(100) SnSi4C3Ge2 surface in I-4m2, No. 119, thickness t = 3.5 Å
functional: DFT (PBEsol)
mean nearest-neighbour distance: 1.947 Å
film thickness measured between the outermost atomic centers: 7.006 Å
minimum nearest-neighbour distance: 1.777 Å

(100) VNb3 surface in Pmma, No. 51, thickness t = 6.4 Å
functional: DFT (PBEsol)
mean nearest-neighbour distance: 2.584 Å
film thickness measured between the outermost atomic centers: 4.760 Å
minimum nearest-neighbour distance: 2.382 Å

Si3N4, (0001) film, about 7 Å thick, with P for the outermost N
functional: DFT-LDA
mean nearest-neighbour distance: 1.706 Å
geometric thickness (center to center of the outermost atoms): 8.064 Å
distance from a substituent to the closest unsubstituted atom of the slab: 2.248 Å

Hf4ZnSi in I422, (100) surface, 13.2 Å film
functional: DFT (PBE)
mean nearest-neighbour distance: 2.725 Å
film thickness measured between the outermost atomic centers: 11.53 Å
minimum nearest-neighbour distance: 2.631 Å

(11-20) MoZrN2 surface in P-6m2, No. 187, thickness t = 7.3 Å
functional: DFT (PBEsol)
mean nearest-neighbour distance: 2.100 Å
film thickness measured between the outermost atomic centers: 6.096 Å
minimum nearest-neighbour distance: 1.985 Å

(010) TlBS3 surface in P21/c, No. 14, thickness t = 5.9 Å
functional: r2SCAN meta-GGA
mean nearest-neighbour distance: 2.147 Å
film thickness measured between the outermost atomic centers: 3.692 Å
minimum nearest-neighbour distance: 1.904 Å

(010) GaAlIn4As6 surface in Cm, No. 8, thickness t = 12.6 Å
functional: r2SCAN meta-GGA
mean nearest-neighbour distance: 2.523 Å
film thickness measured between the outermost atomic centers: 10.85 Å
minimum nearest-neighbour distance: 2.459 Å

BiSbSeTe2 in Pm, No. 6, atomically thin sheet, 1-layer
functional: PBE+D3(BJ)
mean nearest-neighbour distance: 2.955 Å
geometric thickness (center to center of the outermost atoms): 7.428 Å
unit cell dimension a: 4.205 Å
b: 7.295 Å